{"compound": "α-cristobalite SiO2(101) with 4.9 single silanols per nm²", "system": "gain peak (mostly the O-H stretch of hydrogen-bonded OH bonded to Si) in the infrared difference spectrum (after less before, reacting groups only, field normal to the surface, 20 cm-1 line width) of the step O-SiMe3* + ZrCl4 → O-ZrCl3* + SiMe3Cl (earlier: SiMe3(NMe2) binds at O-H and loses NMe2 as HNMe2), 1.6 nm² cell", "method": "r2SCAN+rVV10", "remark": "not checked against measurements; the product may have lower forms", "infrared intensity gained (per cell, as that of one line of the same height) [km/mol]": 120}
{"compound": "(-111) facet of monoclinic HfO2 hydroxylated to 2.3 terminal and 2.3 bridging OH sites per nm²", "system": "gain peak (mostly the C-H stretch of CH3 bonded to C) in the infrared difference spectrum (after less before, reacting groups only, field normal to the surface, 20 cm-1 line width) of the step O-H* + GaEt3 → O-GaEt2* + C2H6, in-plane cell area of 1.3 nm²", "method": "r2SCAN+rVV10", "remark": "not checked against measurements; the product may have lower forms", "infrared intensity gained (per cell, as that of one line of the same height) [km/mol]": 35}